{"formula": "Si₂TaTi", "sg": "Cmmm", "case": "lattice fixed to that of ZrTiSi₂", "xc": "LDA (VWN)", "remark": "doubtful", "mean Fermi velocity [10⁵ m/s]": 4.017}
{"formula": "Al₃LaO₁₂Sr₃Ta", "sg": "Amm2", "case": "+0.8% axial strain in the [100] direction", "xc": "PBEsol", "density of states within about 0.4 eV of the Fermi level [states/eV per atom]": 0.252, "energy relative to the unstrained cell [meV/atom]": 0.540, "uniaxial stress, positive in tension [GPa]": 2.013}
{"formula": "MoS₂Te₂W", "sg": "P6̄m2", "case": "-4.5% axial strain in the [11̄00] direction", "xc": "rev-vdW-DF2", "volume [Å³ per atom]": 21.3}
{"formula": "ordered Mg₀.₇₅Zn₀.₂₅O", "sg": "R3̄m", "case": "-2.25% (101̄0) biaxial strain", "xc": "rigid-ion Morse (force field)", "volume [Å³ per atom]": 9.1}